Computed values

* monoclinic Cu10Ag4PtNi (Pm), under uniaxial strain of -3% in the [001] direction: EAM (force field) volume 13 A^3/atom
* BaB2GeO6 (R-3): SCAN (remark: doubtful) direction-averaged hole mass mh (harmonic mean) 2.303 m_0
* monoclinic TiWTaS6 (Cm): r2SCAN+D3(BJ) crystal density 5.947 g cm⁻³, average distance from each atom to its closest neighbor 2.427 Å, unit-cell edge length a 12.27 Å, unit-cell parameter b 3.264 Å, lattice constant c 9.698 Å, cell angle beta (conventional cell) 119.5 degrees
* orthorhombic Al4Ni2IrCu (Pmm2): BLYP DOS within ~0.2 eV of EF 0.317 states/eV per atom
* La2PbSnO6 (R3): r2SCANh onset of the high-absorption region (α ≥ 10/μm) 4.166 eV, power reflection coefficient at 589 nm 13.59 %, refractive index n (λ = 589 nm) 2.168, extinction coefficient κ (λ = 589 nm) 0.000, refractive index n (λ = 193 nm) 2.476, extinction coefficient κ (λ = 193 nm) 0.884
* NiAs-type AlAs (P63/mmc), +2% biaxial strain in the (0001) plane, other dimensions held: DFT (r2SCAN) average distance from each atom to its closest neighbor 2.661 Å, min. As–1NN distance 2.661 Å, longest As bond length in the first coordination shell 2.661 Å
* orthorhombic ordered In0.2Ga0.8P0.8Sb0.2 (Imm2), +2% biaxial strain parallel to (001): GFN1-xTB (tight binding) volume 24 A^3/atom
* orthorhombic Rh4La3Ge4 (Immm), +1.5% biaxial strain parallel to (001): DFT (r2SCAN) DOS within ~0.4 eV of EF 0.560 states/eV per atom, energy difference ΔE with respect to the unstrained lattice 4.825 meV per atom, average in-plane stress (tensile positive) 2.479 GPa